When Mg₃GeO₄ [Cmmm] is calculated with PBE, the Hill-averaged shear modulus G_H is 78.07 GPa and the modulus of elasticity (Hill average) is 197.2 GPa.